Q: What does RPBE give for Ru self-diffusion along the coincidence interface of Ru(0001) with N-terminated wurtzite AlN(000-1) (4:3 coincidence cell, rotation angle 30°, AlN strained by 0.5% and 0.5%) (remark: the same calculation in r2SCAN missed its lab check; an idealized interface)?
A: The V_Ru migration barrier along [2-1-10] is 1.82 eV, the V_Ru migration barrier along [01-10] is 1.82 eV, the diffusion barrier of the Ru self-interstitial along [2-1-10] is 0.54 eV and the diffusion barrier of the Ru self-interstitial along [01-10] is 0.54 eV.